DFT results

| Crystal | Symmetry | Case | Method | Remark | Result |
|---|---|---|---|---|---|
| tetragonal Hf2Co | I4/mcm | - | r2SCAN-L | - | average DOS within approximately ±0.2 eV of the Fermi level 1.039 states/eV per atom |
| orthorhombic CuPtSn8 | C222 | - | PBEsol | - | average DOS within approximately ±0.2 eV of the Fermi level 0.403 states/eV per atom |
| CaF2-type FeSi2 | - | +0.5% equibiaxial strain in (111) | LDA | - | average DOS within approximately ±0.2 eV of the Fermi level 0.841 states/eV per atom; Fermi velocity averaged over the Fermi surface 4.175 10⁵ m/s; strain energy 0.433 meV per atom; direction-averaged in-plane stress σ_ip (positive for tension) 1.099 GPa |
| tetragonal Li2AuCu3 | P4/mmm | with the lattice vectors of Pd2AuCu3 | SCAN | - | average DOS within approximately ±0.2 eV of the Fermi level 0.297 states/eV per atom |
| orthorhombic MoCu | Pmmn | - | PBEsol | - | average DOS within approximately ±0.2 eV of the Fermi level 0.625 states/eV per atom; Fermi velocity averaged over the Fermi surface 4.098 10⁵ m/s; direction-averaged Drude plasma frequency 4.996 eV; in-plane Drude plasma frequency 5.189 eV; unscreened plasma frequency along c 4.585 eV; direction-averaged resistivity scaling figure of merit (ρ_0λ) 10.46 10⁻¹⁶ Ω m² |
| monoclinic VPtSSe3 | Pm | - | r2SCAN+D3(BJ) | - | average DOS within approximately ±0.2 eV of the Fermi level 0.074 states/eV per atom; spin polarization ratio near the Fermi energy 40.06 %; maximum local spin moment 1.200 μ_B |
| trigonal Zr3C2 | P-3m1 | +1.5% equibiaxial strain in (11-20) | r2SCAN | - | average DOS within approximately ±0.2 eV of the Fermi level 0.509 states/eV per atom; strain energy 6.515 meV per atom; direction-averaged in-plane stress σ_ip (positive for tension) 4.336 GPa |
| tetragonal FePt2In | P4/mmm | - | SOGGA | not the ground state | average DOS within approximately ±0.2 eV of the Fermi level 0.657 states/eV per atom; Fermi velocity averaged over the Fermi surface 4.189 10⁵ m/s; spin polarization ratio near the Fermi energy -55.47 %; maximum local spin moment 2.929 μ_B |
| orthorhombic Ag2Al | Cmmm | - | PBEsol | - | average DOS within approximately ±0.2 eV of the Fermi level 0.257 states/eV per atom |
| Ta2Se3 | P21/m | +2.4% biaxial strain in the (100) plane | HSE12s+SOC | - | average DOS within approximately ±0.2 eV of the Fermi level 0.285 states/eV per atom |
| rhombohedral Y2PtTe | R-3m | - | r2SCAN+SOC | - | average DOS within approximately ±0.2 eV of the Fermi level 0.488 states/eV per atom; Fermi velocity averaged over the Fermi surface 2.835 10⁵ m/s |
| Y3As2Bi | P-3m1 | - | HISS | - | average DOS within approximately ±0.2 eV of the Fermi level 0.106 states/eV per atom |
| tetragonal MgSc2Zr | P4/mmm | - | HSE12s+SOC | - | average DOS within approximately ±0.2 eV of the Fermi level 0.760 states/eV per atom; Fermi velocity averaged over the Fermi surface 2.858 10⁵ m/s |
| Ag2Te | P63/mmc | - | LDA | - | average DOS within approximately ±0.2 eV of the Fermi level 0.331 states/eV per atom |
| tetragonal HfFeNiSi2 | I-4m2 | - | r2SCAN | - | average DOS within approximately ±0.2 eV of the Fermi level 0.477 states/eV per atom |
| rhombohedral MgTaN2 | R-3m | - | r2SCAN | - | average DOS within approximately ±0.2 eV of the Fermi level 0.254 states/eV per atom; Fermi velocity averaged over the Fermi surface 6.868 10⁵ m/s |
| cubic TiPdCuIn | F-43m | - | HISS+SOC | - | average DOS within approximately ±0.2 eV of the Fermi level 0.337 states/eV per atom; Fermi velocity averaged over the Fermi surface 4.677 10⁵ m/s |
| hexagonal Mo3AsP2 | P-6m2 | with the lattice vectors of Ta3AsP2 | PBEsol | - | average DOS within approximately ±0.2 eV of the Fermi level 0.492 states/eV per atom; direction-averaged Drude plasma frequency 4.942 eV; in-plane Drude plasma frequency 4.657 eV; unscreened plasma frequency along c 5.468 eV; direction-averaged resistivity scaling figure of merit (ρ_0λ) 11.72 10⁻¹⁶ Ω m²; in-plane ρ_0 × λ (⊥ c) 12.90 10⁻¹⁶ Ω m² |
| rhombohedral Ga3B2P3Sb2 | R3m | - | PBEsol | - | average DOS within approximately ±0.2 eV of the Fermi level 0.121 states/eV per atom |
| MoSi | P4/nmm | - | revTPSS | - | average DOS within approximately ±0.2 eV of the Fermi level 0.353 states/eV per atom |
| tetragonal PtPdSi4 | P4/mmm | at p = 15 GPa | PBEsol | - | average DOS within approximately ±0.2 eV of the Fermi level 0.215 states/eV per atom |
| orthorhombic YRuCu | Imma | +1% equibiaxial strain in (001) | HSE06 | - | average DOS within approximately ±0.2 eV of the Fermi level 0.478 states/eV per atom; strain energy 2.150 meV per atom; direction-averaged in-plane stress σ_ip (positive for tension) 1.929 GPa |
| trigonal RuPd | P-3m1 | - | r2SCAN | - | average DOS within approximately ±0.2 eV of the Fermi level 1.097 states/eV per atom; Fermi velocity averaged over the Fermi surface 3.886 10⁵ m/s; direction-averaged Drude plasma frequency 6.534 eV; in-plane Drude plasma frequency 6.942 eV; unscreened plasma frequency along c 5.631 eV; direction-averaged resistivity scaling figure of merit (ρ_0λ) 6.187 10⁻¹⁶ Ω m² |
| BaAuGe | P-6m2 | - | SCAN | - | average DOS within approximately ±0.2 eV of the Fermi level 0.808 states/eV per atom; Fermi velocity averaged over the Fermi surface 3.717 10⁵ m/s |